1. monoclinic GeH3SBr3 (space group Pc): r2SCAN+rVV10 calculated E_gap 1.5 eV
2. Ta3Te4Se2 (space group P3m1): r2SCAN+rVV10 calculated E_gap 0.0 eV
3. LaNiRhP2 (space group P4/nmm): HSE06 calculated E_gap 0.0 eV
4. trigonal rubidium barium magnesium hydride Rb3BaMg2H9 (space group P-3m1): HSE06 calculated E_gap 3.4 eV
5. RhAs (space group P4/nmm): HSE06 calculated E_gap 0.0 eV; vs expt.: RhAs (B31, Pnma): band gap 0 eV (a metal, no gap)
6. orthorhombic NH4RbSO4 (space group Pnma): HSE06 calculated E_gap 7.0 eV
7. MgNb4VO12 (space group P1): HSE06 calculated E_gap 1.6 eV
8. monoclinic LuGeO3Cl (space group C2/m): HSE06 calculated E_gap 5.8 eV
9. monoclinic CaAg3O13P3 (space group P21/m): HSE06 calculated E_gap 0.6 eV
10. cubic gold iridium sulfide AuIr2S4 (space group Fd-3m): HSE06 calculated E_gap 0.0 eV
11. trigonal potassium lead indium bromide KPbInBr6 (space group P-31c): r2SCAN+rVV10 calculated E_gap 3.1 eV
12. hexagonal Ce3B2O6Cl3 (space group P63/m): HSE06 calculated E_gap 4.5 eV